Computed values

We ran MACE-MPA-0 (machine-learned potential) on InAl2Ga3Sb6 (space group Cm) (remark: doubtful: the cell and its end members may not have kept one structure) and found that its GaAlSb2–GaInSb2 mixing energy (Cm endmembers as reference) is 6.317 meV per atom. When the (11-20) surface of L11 PtAg (space group R-3m) (9.7 Å film) is calculated with DFT-PBEsol, the mean NN distance is 2.707 Å, the film thickness measured between the outermost atomic centers is 8.483 Å and the shortest nearest-neighbor distance is 2.624 Å.